bare Rh(111), Hf atom (in C6H18HfN3; bonded to 3 N, and to 3 Rh of the surface) of the adsorbed product of the step Hf(NMe2)4 → Hf(NMe2)3* + NMe2*, coverage 1.01 per nm²
functional: r2SCAN on r2SCAN+rVV10 geometries
remark: the product may have lower forms
ground-state partial charge on Hf from Bader analysis: 2.10 e
Bader charge of Hf with the core hole (hole charge included): 1.89 e
screening electrons gained by the adsorbate with the core hole (Bader count, which overstates charge transfer): 1.04

hydroxylated (0001) face of hexagonal-phase La2O3 in a rearranged configuration with OH, after exchanging 10.0 OH per square nanometer for bromine, surface area of 1.20 nm² per cell
functional: r2SCAN+rVV10
remark: a rebuilt layer, which a real surface needn't reach
mean net atomic charge (Bader) of added Br with 2 La neighbors: -0.72 e
average Br–La bond length of added Br bonded to 2 La: 3.053 Å